Simulation summary

At the r2SCAN level, a neutral O interstitial in ZrTa3C4 (R-3m) (32-atom cell) shows a near-Fermi-level density of states (DOS, window half-width ≈ 0.4 eV) of 0.270 states/eV per atom. According to r²SCAN+D3(BJ)-ATM, Ta replacing Sn (site 4 of 4) in Sn4S6SeTe (P3m1, No. 156) (1 in 16) has a near-Fermi-level density of states (DOS, window half-width ≈ 0.4 eV) of 0.168 states/eV per atom. At the r²SCAN+D3(BJ)+SOC level, a neutral Mo-on-W antisite (site 3 of 3) in NbW6Mo (P4/mmm) (32-atom cell) shows a near-Fermi-level density of states (DOS, window half-width ≈ 0.4 eV) of 0.385 states/eV per atom. According to HSE06, a neutral missing Pt atom (next to 10 Pt and 2 W) in intermetallic WPt5 (R32, No. 155) (24-atom cell) has a near-Fermi-level density of states (DOS, window half-width ≈ 0.4 eV) of 0.619 states/eV per atom. At the r²SCAN+SOC level, a neutral Ga-on-Se antisite (site 1 of 2) in Y6GaAs2Se3 (C2/m) (36-atom cell) shows a near-Fermi-level density of states (DOS, window half-width ≈ 0.4 eV) of 0.279 states/eV per atom. At the PBEsol level, Y substituting for Sc in Sc2PtPd (P4/mmm) (1 in 16) shows a near-Fermi-level density of states (DOS, window half-width ≈ 0.4 eV) of 0.666 states/eV per atom. According to PBEsol, a neutral missing O atom in strontium zirconium aluminum oxide (Sr2ZrAlO6) (Fm-3m, No. 225) (30-atom cell) has a near-Fermi-level density of states (DOS, window half-width ≈ 0.4 eV) of 0.332 states/eV per atom. At the r2SCAN level, Al replacing Co in cobalt copper sulfide (Co3CuS8) (R-3, No. 148) (1 in 6) shows a near-Fermi-level density of states (DOS, window half-width ≈ 0.4 eV) of 0.360 states/eV per atom, a spin polarization near EF of 47.70 %, a net spin magnetization integrated over the cell of 4.415 μB and a largest local spin magnetic moment μ_spin of 1.209 μB. At the r²SCAN+SOC level, vanadium replacing Mo in intermetallic TiWMo2Co12 (P-6m2, No. 187) (1 in 6) shows a near-Fermi-level density of states (DOS, window half-width ≈ 0.4 eV) of 0.851 states/eV per atom. According to optB88-vdW, strontium gold silicide (SrAuSi) (P3m1, No. 156) has a near-Fermi-level density of states (DOS, window half-width ≈ 0.4 eV) of 0.560 states/eV per atom. At the MS-B86bl level, intermetallic Pd6AlSn2 (P-62m, No. 189) shows a near-Fermi-level density of states (DOS, window half-width ≈ 0.4 eV) of 0.324 states/eV per atom. According to r2SCAN, Pt replacing Ni in lithium nickel copper oxide (Li2NiCuO4) (P2/m, No. 10) (1 in 4) has a near-Fermi-level density of states (DOS, window half-width ≈ 0.4 eV) of 0.167 states/eV per atom.